Computed values

crystal; system; method; remark; binding energy (positive if bound) relative to a free Cl atom (charge -1 before and after) [eV]
O vacancy with added Cl near the amorphous SiO₂/amorphous InGaZnO₄ interface; within non-crystalline InGaZnO₄, 1.2 Å from interface no. 2; HISS; "one site in one model; an unsure charge correction; not checked against measurements"; 2.92